First-principles data

DD-r²SCANH run on InGaAl5As7 (space group R3m), cell parameters taken from InGaAl5P7 finished: theoretical minimum direct energy gap = 2.168 eV
r²SCAN run on TcAuF6 (space group R-3) finished: theoretical density = 5.993 g/cm3, mean NN distance = 1.954 Å, unit-cell edge length a = 5.118 Å, unit-cell edge length c = 14.98 Å, average distance from the Au site to its 6 nearest neighbors = 2.370 Å
r²SCAN run on ScPd6In2 (space group P-62m) finished: theoretical energy band gap = 0.00 eV
GGA-PBEsol run on Mg5Zn (space group Amm2) finished: compression modulus = 41 GPa
HSE run on CdSbTe2Cl (space group C2/m) finished: formation energy from the elements = -0.48 eV per atom
GGA-PBEsol run on Fe4CoZn5 (space group P4/mmm), cell parameters taken from Fe4CoAl5 finished: mean density of states in a window of roughly ±0.2 eV centred on EF = 0.957 states/eV per atom, spin polarisation near the Fermi level = -66.11 %, maximum local spin moment = 2.049 μ_B, uniaxial magnetocrystalline anisotropy constant Ku (positive for easy axis) = 0.416 MJ/m³, μ_orb of the most magnetic element = 0.084 μ_B
SevenNet-0 (machine-learned potential) run on Nb3B4 (space group Immm) finished: formation energy from the elements = -0.80 eV per atom
BEEF-vdW run on Ga3AsSb2 (space group Cm) finished: atomic volume = 23.3 Å3/atom
HSE06+D3(BJ) run on C16H12N8Se2 (space group P-1) (remark: doubtful: the cell isn't fully relaxed) finished: theoretical minimum direct energy gap = 2.846 eV
r²SCAN run on SrLa2ZrO6 (space group R-3) finished: theoretical density = 5.712 g/cm3, mean NN distance = 2.198 Å, unit-cell edge length a = 6.146 Å, unit-cell edge length c = 14.73 Å, average distance from the Zr site to its 6 nearest neighbors = 2.113 Å
GGA-PBEsol run on FeNiPt2 (space group P-1) finished: mean density of states in a window of roughly ±0.2 eV centred on EF = 0.821 states/eV per atom, spin polarisation near the Fermi level = -47.63 %, maximum local spin moment = 3.042 μ_B
r²SCAN+rVV10 run on HfTaNbWSi2 (space group Amm2) finished: mean density of states in a window of roughly ±0.4 eV centred on EF = 0.586 states/eV per atom
SevenNet-l3i5 (machine-learned potential) run on MgGa2Te4 (space group I422) finished: atomic volume = 30.0 Å3/atom
AM05 run on ordered LiIn0.5Ga0.5SeTe (space group P1) (remark: doubtful) finished: harmonic mean of the directional hole effective masses = 0.743 m_0
vdW-DF-cx run on Ti3Pt4 (space group I4/mmm) finished: mean density of states in a window of roughly ±0.2 eV centred on EF = 0.792 states/eV per atom
r²SCAN run on TiPtRu2Si4 (space group Pm) finished: theoretical energy band gap = 0.00 eV
GGA-PBEsol run on ordered RuSi0.75Ge0.25 (space group R3) (remark: without LO-TO splitting) finished: ω_max(Γ) = 437 cm⁻¹
GGA-PBEsol run on AgCuBi2O2Se2 (space group P-4m2) (remark: without LO-TO splitting) finished: ω_max(Γ) = 407 cm⁻¹
BLYP run on cubic NaTaO3 (space group Pm-3m) finished: compression modulus = 188 GPa
PET-OMat-S (machine-learned potential) run on TaRuCo2 (space group I4/mmm) finished: atomic volume = 13.0 Å3/atom
HSE06+D3 run on C22H14N2 (space group P2_1/c), external pressure of 2 GPa finished: longest center-to-vertex distance in the C coordination polyhedron = 1.442 Å, relative change in volume ΔV/V0 = -9.657 %
r²SCAN+SOC run on YC (space group P-6m2) finished: formation energy from the elements = 0.24 eV per atom
OFR2 run on RuPd3 (space group Pm-3m) finished: formation energy from the elements = 0.21 eV per atom
PBEsol+SOC run on CoIr3 (space group Pm-3m), -1.2% (001) biaxial strain finished: mean density of states in a window of roughly ±0.2 eV centred on EF = 1.350 states/eV per atom, mean Fermi speed = 3.780 10⁵ m/s